| Formula | Symmetry | Theory | r2SCAN gap with SOC [eV] |
|---|---|---|---|
| C12H17NS2 | P2_1, #4 | r2SCAN + spin-orbit coupling | 3.02 |